tetragonal (P42/nmc) ZrO2 with Sr on 3.12% of the cation sites and compensating vacancies on 1.56% of the O sites, clamped to the polar phase's (001) plane at -1% biaxial strain, in its own lowest orientation, one quasi-random Zr31SrO63 cell
functional: r2SCAN+rVV10
mean qB(Sr): 1.59 e
mean qB(Zr): 2.69 e
mean qB(O): -1.35 e

polar orthorhombic (Pca21) HfO2 with Sr on 3.12% of the cation sites and compensating vacancies on 1.56% of the O sites, clamped to the polar phase's (001) plane at 0% biaxial strain, in its own lowest orientation, one quasi-random Hf31SrO63 cell
functional: r2SCAN+rVV10
mean qB(Sr): 1.59 e
mean qB(Hf): 2.73 e
mean qB(O): -1.37 e